First-principles data

The reaction Ba(TMEDA)* + 2 F* → Ba vacancy + BaF2(TMEDA)(g) (TMEDA = tetramethylethylenediamine) at a top Ba atom (originally bonded to 7 F) on BaF₂(111) (cell area 1.48 nm²) was studied in rev-vdW-DF2//r²SCAN+rVV10 (remark: not checked against measurements), where its energy required for desorption of the etch product equals 5.16 eV.
RuO₄* → RuO₃* + O* on Ru/Si-terminated CsCl-type RuSi(110) with 12.3 O/nm² preadsorbed (A = 0.97 nm²) was studied in optB88-vdW//rev-vdW-DF2 (remark: the same calculation in rev-vdW-DF2 missed its lab check on clean surfaces' barriers; the layer has a lower arrangement that the search missed; the barrier may be too high, as the path starts above the reactants' lowest state; the surface itself rearranges; the layer rearranges into a higher form than its reference, and a lower one may exist; the search may have missed a lower arrangement of the layer; may include a further rebuilding of the surface; any barrier to entering the layer is left out; an earlier saddle may be higher), where its ETS − E(gas-phase reactant) equals -3.98 eV.
A surface Al atom (bonded to 9 Al, and to Cl of the adsorbate; 0.2 Å above the adsorbate-free surface's top heavy atom) beside reacted SiHCl3 (split into Cl2HSi (on Al) and Cl (on Al)) on bare (111)-oriented aluminum surface (adsorbed at an areal density of 0.91/nm²) was studied in PBEsol ΔSCF on r²SCAN+rVV10 geometries (remark: its lab check passed, but had no case like this; other products may be lower), where its Al 2p3/2 core-level binding energy relative to EF (calibrated against one experimental peak) equals 73.00 eV and its Al 2p3/2 BE shift from the substrate signal equals 0.36 eV.
Co(CH₂CHCH₂)(CO)₃ adsorbed on Si-terminated CoSi₂(111) with 16.1 × 10¹⁴ atoms/cm² of predeposited Si (A = 1.49 nm²) was studied in rev-vdW-DF2, where its minimum bond length from adsorbed-species carbon to surface silicon equals 1.94 Å, its length of the longest Co-C bond within the adsorbed species equals 2.21 Å, its d_C–H of the adsorbed species equals 1.15 Å, its largest C-C bond length inside the adsorbate equals 1.51 Å and its length of the longest C-O bond within the adsorbed species equals 1.16 Å.
Within DFT (PBEsol), the band of the bend of SiH bonded to Ge and two Si (2 modes per cell) at the reacting site after the step GeH4(g) → GeH3* + H* (at two bonded surface atoms (bare Ge and bare Ge)) on (110)-oriented silicon with hydrogen surface termination outside the reaction site (simulation cell of 1.3 nm²) (remark: the product may have lower forms) is found to have an intensity-weighted ⟨ν̃_harm⟩ of 590 cm-1.
Within DFT (PBEsol), randomly distributed Ti_Al substitutional defects in cubic intermetallic IrAl in Pm3̄m (Al-site fraction 6%, overall site fraction 2.8/100) is found to have an atomic RMSD from ideal lattice sites of 0.01 Å and a largest principal strain against the perfect crystal at equal volume, in any cell, uncertain by up to 2 points of 0.1 %.
An O atom (bonded to 2 In and 1 Ga at 1.90 to 2.11 Å) in amorphous oxide with a metal composition of In:Ga:Zn = 3:1:1 (melt-quench model no. 8, without defects) was studied in DFT (r2SCAN) (remark: such values missed their lab check; a learned potential made the glass), where its ¹⁷O QCC (C_Q) equals 4.97 MHz and its EFG asymmetry parameter η equals 0.22.
A Ga atom (bonded to 5 O; 3.51 Å from the defect) at interstitial H (charge -1; as H on metal; nearest metals Ga at 1.5 Å, Zn at 2.0 Å, Ga at 3.0 Å, Ga at 3.3 Å and Ga at 3.3 Å) in amorphous ternary oxide containing gallium and zinc in a mole ratio of 5 to 1 was studied in DFT (r2SCAN) (remark: such values missed their lab check; a learned potential made the glass; usually not the lowest form at this charge; includes a lasting rearrangement of the glass), where its nuclear quadrupole coupling constant C_Q of ⁷¹Ga equals 7.4 MHz and its EFG asymmetry parameter η equals 0.77.
One H2 molecule in amorphous ZrSiO4 (at one cell's bottleneck, in a ring of 5 Zr, 2 Si and 7 O atoms, centred 1.37 Å from the nearest atom of the undisturbed glass, closest contact H to O 1.92 Å, at the transition state) was studied in r²SCAN+rVV10 (remark: a learned potential made the glass; bonds of the glass change), where its maximum guest harmonic frequency in the frozen-host approximation equals 4160 cm-1, its 2nd highest guest harmonic frequency in the frozen-host approximation equals 1150 cm-1, its harmonic vibrational frequency of the guest's 3rd highest mode with the glass atoms frozen equals 990 cm-1, its harmonic wavenumber ν̃ of the 4th highest guest mode in a rigid glass matrix equals 710 cm-1 and its harmonic wavenumber ν̃ of the 5th highest guest mode in a rigid glass matrix equals 400 cm-1.
Within DFT (r2SCAN), BN in the cubic F-43m structure with 6.25% of the N atoms replaced by Ge (5.3×10²¹ cm⁻³) (regular array of uncharged dopant atoms, r2SCAN-optimized cell of the undoped host, site point group -43m) (remark: not checked against measurements; another form is close in energy, and other methods may prefer it) is found to have a calculated bandgap variation arising from impurity-induced lattice strain alone of -0.095 eV.
Within ωB97X-D3(BJ), the transition state for protolytic elimination of HI from HfI₄ + (CH₃)₃CNH₂ to form Hf((CH₃)₃CNH)I3 in the gas phase (S = 0 pathway) is found to have an imaginary-mode wavenumber (magnitude) of 82 cm-1 and a Σq_Hirshfeld (atoms of reactant 1) of -0.03 e.
Within optB88-vdW//rev-vdW-DF2, the surface reaction cyclo[CCCH₂CH₂CCHCH₂CH₂](ads) → cyclo[CCCH₂CH₂CCCH₂CH₂](ads) + H(ads) on Ir(100) (remark: not checked against measurements) is found to have an energy of reaction with all species adsorbed separately of -0.50 eV.
a bilayer of α-In2Se3-type Al2Te3 (fourfold side down) sliding from AbBcA BcCaB to AbBcA CaAbC stacking (registry given bottom first, anions in caps) was studied in rev-vdW-DF2 (remark: not checked against measurements; rough, as the gap is nearly or fully closed), where its change in the electrostatic potential rise from the vacuum below to the vacuum above equals 24.3 mV and its switchable 2D polarization (half the absolute change in out-of-plane dipole moment per unit area) equals 0.107 pC/m.
Y–O bond cleavage in Y(OH)F(H₂O)-OY(OH)₂(H₂O) (a cluster model of Y₂O₃) by H₂O₂ in aqueous solution with the reagent's O–O bond left intact (plus 3 explicit H2O, etchant conc. 1 M, route beginning with attachment of the incoming group to the metal) was studied in r²SCAN-D4/SMD//B3LYP-D4 (remark: this method missed its lab check; includes the metal's uptake of water; the metal may hold too few waters; forms with a further bridge, which can be much lower, were left out), where its G_rel of the reactant complex (RC) at 25 °C, with the infinitely separated reactants set to zero equals -91.2 kJ mol⁻¹, its G_rel of the Y–O bond-forming, H-transfer transition state TS1 (25 °C, zero at separated reactants) equals -74.9 kJ mol⁻¹, its ΔG(INT) relative to isolated reactants (bond unbroken, new metal-bound group other than H₂O, T = 25 °C) equals -110.2 kJ mol⁻¹, its ΔG(isolated reactants → transition state 2) for cleavage of the Y–O bond at 25 °C equals -76.7 kJ mol⁻¹ and its relative free energy of the product complex (PC) at 25 °C, with the sum of the isolated reactants set to zero equals -91.5 kJ mol⁻¹.
Within DFT (r2SCAN), the gallium–carbon complex (Ga_Si–Cᵢ) in 4H-SiC (global-minimum configuration found for each charge state) (remark: not checked against measurements) is found to have a P_min (q = +1, EF at VBM), lowest principal value of the elastic dipole tensor Pij (P > 0 for expansion) of 15.9 eV, an intermediate principal value of the force dipole tensor (elastic dipole, positive for dilation of the crystal) in the +1 charge state, EF at the valence band top of 19.1 eV and a largest eigenvalue of the defect force-dipole tensor at charge +1, with the Fermi level at the valence band edge (positive when the defect expands the lattice) of 28.6 eV.
W(CO)₆ adsorbed on aminated monoclinic HfO₂(001), with 3.8 bridging NH₂ and 3.8 bridging OH per nm² (not dissociated, surface concentration 0.95E14 cm-2) was studied in HSE06-D3//r²SCAN+rVV10 (remark: not checked against measurements; the surface is metastable, as it has a lower form; at best metastable, as a reacted form is lower in r2SCAN+rVV10), where its E_ads (negative for stable adsorption) equals -0.78 eV.
Yttrium on the gallium sublattice at a threading edge dislocation with b = 1/3⟨11-20⟩ in hexagonal GaN (gallium nitride) in P6₃mc (Burgers vector 1/3⟨11-20⟩, line along [0001], glide plane (1-100), core structure: 5/7 ring, one defect per 10.4 Å of line) was studied in DFT (r2SCAN) (remark: this method missed its lab check in Si), where its segregation energy to the dislocation with EF at VBM + 1.14 eV, sign chosen so that positive means attraction equals 1.83 eV and its segregation energy to the dislocation with EF at VBM + 1.99 eV, sign chosen so that positive means attraction equals 2.22 eV.
An O atom (bonded to 4 Zn; 2.88 Å from the defect) at an O vacancy holding two H (charge 0; as two H on metals; the missing O was bonded to 1 Ga and 3 Zn; nearest metals Ga at 1.8 Å, Zn at 2.0 Å, Zn at 2.7 Å, Zn at 2.8 Å and Zn at 3.1 Å) in amorphous ternary oxide containing gallium and zinc in a mole ratio of 1 to 5 was studied in DFT (r2SCAN) (remark: such values missed their lab check; a learned potential made the glass), where its ¹⁷O QCC (C_Q) equals -2.94 MHz and its EFG asymmetry parameter η equals 0.88.
Zn interstitial in a-ZrSiO₄ (charge state q = +2, lowest-energy site per supercell, averaged over supercells) was studied in DFT (r2SCAN) (remark: a learned potential made the glass), where its Bader charge on the Zn atom equals 1.37 e and its total spin magnetic moment equals 0.0 Bohr magnetons.
Sb impurity in hexagonal Pd₂Si (palladium silicide) in P6̄2m (element-rich limits at μi = μi(pure element) or where a vacancy formation energy reaches zero, other compounds neglected) was studied in PBEsol on r²SCAN geometries (remark: not checked against measurements; a lower, disordered structure isn't counted; this route is in doubt), where its equilibrium Ea for interstitial diffusion from the ground-state site, Pd-rich equals 5.97 eV and its equilibrium Ea for interstitial diffusion from the ground-state site, Si-rich equals 3.75 eV.
SiH3(NMe2) adsorbed on bare anatase TiO2(001) (not dissociated, surface concentration 0.78E14 cm-2) was studied in r²SCAN+rVV10 (remark: the real surface's reconstruction is left out; the surface is metastable, as it has a lower form), where its surface deformation energy equals 1.17 eV, its distortion energy of the adsorbate, E_dist,ads equals 2.74 eV, its interaction energy between the deformed adsorbate and the deformed surface equals -6.25 eV and its nonlocal dispersion contribution to the adsorption energy equals -0.43 eV.
substitutional Zn on an Hf site near the amorphous HfO₂/amorphous InGaZn₄O₇ interface (layer: amorphous HfO₂, distance from interface 1: 5.9 Å, bonded atoms: 6 O) was studied in DFT (r2SCAN) (remark: one site in one model; a metastable level in HSE06; the same calculation in HSE06 missed its lab check), where its (-1/-2) charge transition level above the VBM of amorphous InGaZn₄O₇ equals 0.61 eV.
Within PBEsol at r²SCAN's lattice, the cadmium–nitrogen complex (Cd_Ga–N_P) in zinc blende GaP in F4̄3m (charge -1, C3v symmetry, local vibrational mode: the highest of 2, 2-fold degenerate) is found to have a harmonic mode frequency ω (64-site supercell, Brillouin zone sampled at one point) of 530 cm-1.
A surface Cu atom (bonded to H and 9 Cu; 0.1 Å above the adsorbate-free surface's top heavy atom; one of 3 alike) beside the adsorbed product of the step H2O → OH* + H* (H2O dissociates at a bond to H) on bare (111)-oriented copper surface (adsorbed at an areal density of 1.14/nm²) was studied in r²SCAN ΔSCF on r²SCAN+rVV10 geometries (remark: the product may have lower forms), where its Cu 2p3/2 core-level binding energy relative to EF (calibrated against one experimental peak) equals 932.68 eV, its Cu 2p3/2 BE shift from the substrate signal equals -0.12 eV, its Cu 2p3/2 CLS in the initial-state approximation, relative to the substrate peak equals -0.14 eV and its Cu 2p3/2 core-level shift from the substrate line (final-state part only) equals 0.02 eV.
the reaction Co(tmeda)Cl2* → Co(CH3N(CH3)CH2CHN(CH3)CH3)Cl2* + H* on Co(0001) (tmeda: tetramethylethylenediamine) was studied in rev-vdW-DF2 (remark: this method missed its lab check; a bond is so stretched that an adsorbate may be little more than its pieces; the barrier may be far too high, as the path may not begin at the reactant's lowest pose; it probably has a faster way to split; further bonds break past the saddle), where its forward activation barrier from the adsorbed reactant equals 2.69 eV.
an O vacancy near the monoclinic-HfO₂(001)/amorphous-SiO₂ interface (2.2 Å into the amorphous SiO2 from interface 1, total charge 0, reaction: among the atoms of Si-Si + NH3, a step that breaks Si-Si and N-H and forms Hf-O, Hf-N, Hf-O, Si-O and Si-H) was studied in RPBE + transition-state theory with a kT/h prefactor (remark: one path at one site in one model; a more direct path may be much lower; not checked against measurements), where its log10 kf (kf in s⁻¹, ZPE-corrected) at 125 °C equals 4.2, its log10 kf (kf in s⁻¹, ZPE-corrected) at 400 °C equals 8.0, its log10(k_rev/s⁻¹) with zero-point energy correction at 125 °C equals -17.7 and its log10(k_rev/s⁻¹) with zero-point energy correction at 400 °C equals -5.0.
Within DFT (r2SCAN), an O atom (bonded to 3 In and 1 Ga; 3.62 Å from the defect) at an O vacancy (charge +2; the missing O was bonded to 2 In and 1 Ga; nearest metals Ga at 2.0 Å, In at 2.2 Å, In at 2.5 Å, Ga at 3.3 Å and Zn at 3.6 Å) in amorphous In-Ga-Zn oxide (In:Ga:Zn = 2:1:2) (remark: such values missed their lab check; a learned potential made the glass; includes a lasting rearrangement of the glass) is found to have a ¹⁷O QCC (C_Q) of 2.49 MHz and an EFG asymmetry parameter η of 0.85.
Within optB88-vdW//rev-vdW-DF2, scission of SiH₃CH₃* into CH₃* and SiH₃* on Si-terminated MoSi₂ (112) in its tetragonal form, precovered with 1.8 C₆H₆ per nm² (A = 1.65 nm²) (remark: not checked against measurements; an adsorbed state may be short-lived) is found to have an energy of reaction with all species adsorbed separately of -0.53 eV.
Within r²SCAN+rVV10, an In atom (in C2H6In; bonded to 2 C, and to O of the surface) of the adsorbed product of the step O-H* + InMe3 → O-InMe2* + CH4 on Si₀.₅Ge₀.₅(100) with OH and H coadsorbed at the Si and Ge sites, respectively, of every dimer, on alternate sides of the row (adsorbed at an areal density of 0.82/nm²) (remark: one random arrangement of the alloy; the product may have lower forms) is found to have a shortest In–C bond length of 2.13 Å, a longest In-C bond distance of 2.14 Å, an In–O bond length to the surface of 2.08 Å and a vertical position with respect to the top non-H surface atom prior to adsorption of 1.3 Å.
An F atom (bonded to C, and to Ru of the surface) of intact adsorbed CH3F on Ru(0001) surface with a 1/4 ML p(2×2) oxygen adlayer in hcp hollow sites (adsorbed at an areal density of 0.99/nm²) was studied in r²SCAN on r²SCAN+rVV10 geometries, where its net Bader charge of the fluorine atom in the ground state equals -0.67 e, its Bader charge of F with the core hole (hole charge included) equals -0.01 e and its increase in the adsorbate's Bader electron population with the core hole (an overestimate of the charge transfer) equals 0.34.
The silver–hydrogen complex (Ag_Zn–Hᵢ) in zinc blende ZnS in F4̄3m (charge 0, C3v symmetry, atom: the defect's H, with 1 S and 1 Ag as neighbours) was studied in DFT (r2SCAN), where its largest principal self-force constant with all other atoms frozen equals 19.6 eV/Å², its on-site force constant along the intermediate principal axis (all other atoms fixed) equals 0.94 eV/Å², its on-site force constant along the softest direction (all other atoms fixed) equals 0.93 eV/Å² and its harmonic ZPE(H) − ZPE(D) equals 59 meV.
F-43m BAs with [Se_As] = 2.3×10²¹ cm⁻³ (6.25% of As sites) (regular array of uncharged dopant atoms, r2SCAN-optimized cell of the undoped host, site point group -43m) was studied in DFT (r2SCAN) (remark: not checked against measurements), where its mean Se nearest-neighbour bond length equals 2.132 Å, its displacement Δr of Se relative to the host lattice site equals 0.00 Å and its average bond length of the replaced host atom before doping equals 2.072 Å.